Calculated properties

| formula | space group | theory | remark | result |
|---|---|---|---|---|
| LuHfC2 | R-3m | r2SCAN meta-GGA | - | volume per atom 13.5 A^3/atom |
| Zn15PtTe16 | I-42m | r²SCAN+rVV10 | - | total magnetic moment per atom 0.00 μB/atom |
| Zr5In7Ga5Sn3(101) slab | F222 | DFT-LDA | - | electron work function 4.32 eV |
| LaBeB5 | P4mm | HSE06 hybrid DFT | - | calculated energy band gap 0.00 eV |
| LiGdSi2N4 | I-4 | r²SCAN+U ΔSCF | - | Stokes shift ΔS for Ce³⁺ ions 0.14 eV |
| La6Nd2O10NF | P2/m | r2SCAN meta-GGA | - | heat of formation -3.50 eV/atom |
| CsRbC2O4(111) slab | P2_1/c | r²SCAN+rVV10 | perhaps lowered by a distortion | surface energy per unit area 0.34 J/m² |
| MgPdTeO6(013) slab | Pnc2 | r2SCAN meta-GGA | - | surface energy per unit area 1.36 J/m² |